First-principles data

According to DFT-PBEsol, Mg2ZrN2 in P-3m1 (-3% uniaxial strain along [0001], other dimensions held) (remark: without LO-TO splitting) has a highest zone-center phonon frequency of 488 cm-1.

According to DFT-r2SCAN, Mg2SiGeSe6 in R3 (remark: without LO-TO splitting) has a highest zone-center phonon frequency of 336 cm-1.

According to DFT-PBEsol, CdCoNiPb in F-43m (remark: without LO-TO splitting) has a highest zone-center phonon frequency of 174 cm-1.

At the rVV10 level, GeSbTe3 in P21/m (at 2 GPa) (remark: without LO-TO splitting) shows a highest zone-center phonon frequency of 173 cm-1.

According to DFT-PBEsol, Cu2NiSiO4 in P2/m (+1.6% uniaxial strain along [001], other dimensions held) (remark: without LO-TO splitting) has a highest zone-center phonon frequency of 738 cm-1.

At the DFT-PBEsol level, Cu2ZnGeTe3S in Cm (+2.4% uniaxial strain along [010]) (remark: without LO-TO splitting) shows a highest zone-center phonon frequency of 301 cm-1.

At the PET-OMat-S (machine-learned potential) level, titanium(III) nitride in P-6m2 (on the lattice of MoN) (remark: without LO-TO splitting) shows a highest zone-center phonon frequency of 426 cm-1.

According to DFT-HSE06, GaB3P3Sb in Cm (remark: without LO-TO splitting) has a highest zone-center phonon frequency of 749 cm-1.

According to DFT-PBEsol, InAl3As4 in I4/mmm (remark: without LO-TO splitting) has a highest zone-center phonon frequency of 288 cm-1.

At the PET-MAD-S 1.6 (machine-learned potential) level, Cu2In4BiSbTe4 in C222 (remark: without LO-TO splitting) shows a highest zone-center phonon frequency of 178 cm-1.

At the DFT-r2SCAN level, Heusler Co2FeSi (remark: without LO-TO splitting) shows a highest zone-center phonon frequency of 331 cm-1.

According to MACE-MPA-0+D3(BJ) (machine-learned potential), Hf2TiS6 in P-3m1 (+1% biaxial strain in the (0001) plane) (remark: without LO-TO splitting) has a highest zone-center phonon frequency of 337 cm-1.